| compound | symmetry | method | result |
|---|---|---|---|
| monoclinic As2Ba6I3Sb | C2/m, no. 12 | r2SCAN+rVV10 | mean Bader charge (Ba) 1.35 e; mean Bader charge (Sb) -1.84 e; mean Bader charge (As) -1.88 e; mean Bader charge (I) -0.83 e |
| orthorhombic Ir3Nb3Rh2 | Immm, no. 71 | DFT-r2SCAN | states at Fermi level with spin-orbit coupling 0.78 per eV per atom; cohesive energy with spin-orbit coupling 6.63 eV/atom |